First-principles data

Within DFT-PBEsol, randomly distributed substitutional Pd on Al sites in trigonal Pd2Al3 (P-3m1, no. 164) (6.0 per 100 lattice sites, or 10% of the Al sites) is found to have a typical Pd–Pd nearest-neighbor distance of 2.76 Å, a typical shortest Pd–Al distance for each Pd atom of 2.51 Å and a typical Al–Al nearest-neighbor distance of 2.87 Å. Within DFT-PBEsol, vacancies created by randomly removing Pd atoms in cubic PdAl (P213, no. 198) (6.2 per 100 lattice sites, or 12% of the Pd sites) is found to have a typical Pd–Pd nearest-neighbor distance of 2.95 Å, a typical shortest Pd–Al distance for each Pd atom of 2.53 Å and a typical Al–Al nearest-neighbor distance of 2.94 Å.